Compound	System	Theory	Calculated widest gap in the density of states around EF [eV]	Calculated HOMO-LUMO gap [eV]
cubic perovskite strontium metasilicate	Ir(Si), with 25% iridium	TASK	2.580	0.000